formula	system	functional	remark	result
GaN (P63mc) with Zn on 1.39% of the Ga sites (6.1×10²⁰ cm⁻³)	periodic array of neutral dopants, at the undoped r2SCAN lattice, no spin-orbit coupling	LAK on r2SCAN geometries	not checked against measurements	rigid-band E_V − E_F of the undoped host at the same hole density 0.103 eV; N(E_F) of the undoped host with rigid bands at the same hole concentration 9.6e+21 per eV per cm³
a 2-atom Al cluster on α-cristobalite SiO2(101) with 4.9 single silanols per nm²	lowest flat-lying form	r2SCAN+rVV10	-	shortest Al-Al distance in the cluster 2.64 Å; minimum distance to surface O atoms 2.06 Å; Q_Bader of the cluster 0.21 e; net Hirshfeld spin moment of the cluster 1.7 μB; adhesion energy relative to the free cluster frozen in its supported geometry (positive = bound) 0.93 eV